Simulation summary

crystal & symmetry & case & method & result & measured \\
\hline
zinc-blende MgSe & F-43m & - & r2SCAN+rVV10 & formation energy -1.45 eV/atom & MgSe (phase not stated): formation enthalpy = -272.9 kJ/mol \\
trigonal Mg$_2$CaSb$_2$ & P$\bar{3}$m1, trigonal & - & DFT-r2SCAN & magnetic moment 0.00 μB/atom & - \\
tetragonal Pb$_2$Sc$_2$Ca$_2$O & I4/mmm, tetragonal & - & DFT-r2SCAN & shear modulus 41 GPa; Young's modulus 101 GPa & - \\
triclinic InSe$_3$ & P1, triclinic & - & strained cells' stresses (r2SCAN+rVV10) & longitudinal modulus, as AMSET was given it 33 GPa & - \\
Ag2GaAlSe2S2 & C2 & - & DFT-HSE06 & calculated band gap 2.28 eV & - \\
tetragonal ordered Mg$_{0.875}$Cd$_{0.0625}$Zn$_{0.0625}$O & I4/mmm, tetragonal & - & DFT-r2SCAN & lattice thermal conductivity in its best direction at 300 K by the Boltzmann equation in r2SCAN 16.10 W/(m K) & - \\
γ-FeO(OH) & Cmc21 & - & r2SCAN+U & bulk modulus 94 GPa & FeO(OH) (phase not stated): bulk modulus = 111 GPa \\
orthorhombic In$_2$BaSb$_4$ & Pnma, orthorhombic & - & r2SCAN's bands fitted to HSE06's (with spin-orbit coupling) & band gap of the bands used, in HSE06 with spin-orbit coupling 0.47 eV & - \\
rhombohedral NbZr$_3$C$_4$ & R$\bar{3}$m, rhombohedral & - & DFT-r2SCAN & shear modulus 187 GPa; Young's modulus 450 GPa & - \\
(10$\bar{1}$4) zeta-Ta$_4$C$_3$ surface & - & - & DFT-r2SCAN & work function 3.55 eV & - \\
hexagonal AlCr$_3$C$_2$ & P6$_3$/mmc, hexagonal & - & DFT-r2SCAN & largest atomic moment 1.80 μB; magnetisation 0.42 T; size of the spin polarisation at Fermi level 8 %; lead of parallel spins over the best other order -30 meV per magnetic atom & - \\
spinel cobalt manganite & - & temperature: 300, mass of: O, mass: 55.0 & Boltzmann equation in r2SCAN+U, with O's mass set to 55 & mean width of the phonons, as a share of their frequency, at 300 K by the Boltzmann equation in r2SCAN+U, with one element's mass changed 0.89 %; share of the lattice thermal conductivity that is tunnelling between modes at 300 K by the Boltzmann equation in r2SCAN+U, with one element's mass changed 3.68 %; share of the heat-carrying phonons' scattering that is by four-phonon collisions at 300 K by the Boltzmann equation in r2SCAN+U, with one element's mass changed 7.1 %; free path beyond which half of the heat is carried at 300 K by the Boltzmann equation in r2SCAN+U, with one element's mass changed 46.5 nm & - \\
rhombohedral Be$_4$NaP$_3$ & R$\bar{3}$m, rhombohedral & temperature: 300, mass of: Na, mass: 6.9 & Boltzmann equation in r2SCAN, with Na's mass set to 6.9 & mean lattice thermal conductivity at 300 K by the Boltzmann equation in r2SCAN, with one element's mass changed 8.56 W/(m K); lattice thermal conductivity in its best direction at 300 K by the Boltzmann equation in r2SCAN, with one element's mass changed 11.38 W/(m K); lattice thermal conductivity in its worst direction at 300 K by the Boltzmann equation in r2SCAN, with one element's mass changed 2.93 W/(m K); ratio of the best direction's lattice thermal conductivity to the worst's at 300 K by the Boltzmann equation in r2SCAN, with one element's mass changed 3.89; mean lattice thermal conductivity with one isotope of each element at 300 K by the Boltzmann equation in r2SCAN, with one element's mass changed 8.56 W/(m K); mean width of the phonons, as a share of their frequency, at 300 K by the Boltzmann equation in r2SCAN, with one element's mass changed 4.09 % & - \\
tetragonal CuYOSe & P4/nmm, tetragonal & - & Boltzmann equation in the hybrid HSE06 & mean width of the phonons, as a share of their frequency, at 300 K by the Boltzmann equation in HSE06 8.83 % & - \\
ScHfRh2 & Fm-3m & (111) surface & DFT-r2SCAN & work function 3.30 eV & - \\
tetragonal GaSc$_4$S$_3$ & I4/mmm, tetragonal & - & phonons alone in r2SCAN, at 300 K & mean free path of electrons at 300 K in r2SCAN, with any correction for spin-orbit coupling 11.5 nm; phonon-limited resistivity at 300 K 23.53 μΩ cm & - \\